Simulation summary

Ba3GeS4 (space group P4/mmm) / GGA-PBEsol / calculated minimum direct energy gap: 1.330 eV